Calculated properties

| compound | symmetry | functional | mixing enthalpy with respect to Pnnm SiN and Pnnm SiP [meV per atom] |
|---|---|---|---|
| Si₂PN | P2/m, no. 10 | RPA@r2SCAN | 259.1 |